DFT results

| crystal | symmetry | system | method | remark | result |
|---|---|---|---|---|---|
| C3 Hf8 N4(001) surface | C2/m | - | DFT (r2SCAN) | on the Hf4CN3 side of (001), with the saddle 0.64 eV below the gas | barrier to splitting gaseous H2O in r2SCAN 0.00 eV |
| intermetallic Ta2RuAu(001) surface | P4/mmm | - | DFT (r2SCAN) | on the Ta side of (001), with the saddle 1.02 eV below the gas | barrier to splitting gaseous H2O in r2SCAN 0.00 eV |
| Bi4 Na3 O1 Se7 Sr1(010) surface | P1 | - | DFT (r2SCAN) | on the second side of (010), with the saddle 0.42 eV below the gas | barrier to splitting gaseous H2O in r2SCAN 0.00 eV |
| As3 Li1 Si8(001) surface | P21/m | - | DFT (r2SCAN) | on (001), with the saddle 0.51 eV below the gas | barrier to splitting gaseous H2O in r2SCAN 0.00 eV |
| B1 Ge1 Rh4(001) surface | Pnma | - | DFT (r2SCAN) | on (001), next to Rh | barrier to splitting gaseous H2O in r2SCAN 0.26 eV; barrier to splitting adsorbed H2O in r2SCAN 0.89 eV; transition-state energy for splitting H2O in r2SCAN 0.26 eV; energy of H2O's fragments side by side in r2SCAN -0.93 eV |
| palladium boride Pd5B | P21/c | (010) surface plane | DFT (r2SCAN) | on (010), next to Pd | barrier to splitting gaseous H2O in r2SCAN 0.53 eV; barrier to splitting adsorbed H2O in r2SCAN 1.07 eV; transition-state energy for splitting H2O in r2SCAN 0.53 eV; energy of H2O's fragments side by side in r2SCAN 0.13 eV |
| D03 triiron silicide(110) surface | - | - | DFT (r2SCAN) | on (110), next to Fe | barrier to splitting gaseous H2O in r2SCAN 0.12 eV; barrier to splitting adsorbed H2O in r2SCAN 0.60 eV; transition-state energy for splitting H2O in r2SCAN 0.12 eV; energy of H2O's fragments side by side in r2SCAN -1.06 eV |
| platinum silicide Pt3Si | Immm | (121) surface plane | DFT (r2SCAN) | on (121), next to Pt | barrier to splitting gaseous H2O in r2SCAN 0.33 eV; barrier to splitting adsorbed H2O in r2SCAN 1.00 eV; transition-state energy for splitting H2O in r2SCAN 0.33 eV; energy of H2O's fragments side by side in r2SCAN 0.13 eV |
| Pt3Al | I4/mcm | (101) surface | DFT (r2SCAN) | on (101), with the saddle 0.20 eV below the gas | barrier to splitting gaseous H2O in r2SCAN 0.00 eV |